Formula, Space group, Functional, Remark, Result
tetragonal Pb₂CuO₄, #139, HSE06 hybrid DFT, -, frequency of the lowest Γ-point optical mode (negative values denote imaginary frequencies) -64.46 1/cm
Fr2BaSrF6, Fm-3m, OFR2, doubtful: the cell and its end members may not have kept one structure, excess enthalpy over a mechanical mixture of Pm3̄m FrSrF₃ and Pm3̄m FrBaF₃ -1.430 meV/atom